| crystal | case | theory | remark | result |
|---|---|---|---|---|
| gaseous Co(CO)2(NO)(NCMe) | name: (acetonitrile)dicarbonyl(nitrosyl)cobalt | ωB97X-D3(BJ) | - | cobalt–carbon distance (centre to ligand) 1.844 Å; minimum center–ligand bond length r(Co–N) 1.710 Å; longest Co–N distance from the central atom to a ligand 2.014 Å; C-Co-C bond angle 103 degrees; smallest C–Co–N bond angle 101 degrees; widest C–Co–N angle 118 degrees |
| gaseous ReO2H | name: hydridodioxorhenium | ωB97M-V//ωB97X-D3(BJ) | not checked against measurements | first VDE of the corresponding monoanion 2.68 eV |